First-principles data

[HSE06 on r2SCAN geometries] amorphous Ga-Zn-O with Ga:Zn = 5:1, Ga atom (neighbours O at 1.84, 1.84 and 1.87 Å; nearest metal Ga at 2.69 Å; 3.18 Å from the defect) with the most spin in its sphere at an O vacancy holding one H (charge 0; as H on metal; the missing O was bonded to 3 Ga; nearest metals Ga at 1.5 Å, Ga at 2.9 Å, Ga at 3.1 Å, Ga at 3.2 Å and Ga at 3.3 Å) (remark: not checked against measurements; a learned potential made the glass; this method's Ga and In couplings were 30 to 70% too small in two measured radicals; the isotropic part lacks core polarization; this form is never the stable one in HSE06): isotropic ⁶⁹Ga hyperfine coupling = 1658 MHz, principal ⁶⁹Ga hyperfine value (smallest in size) = 1584 MHz, principal ⁶⁹Ga hyperfine value (middle in size) = 1589 MHz, principal ⁶⁹Ga hyperfine value (largest in size) = 1801 MHz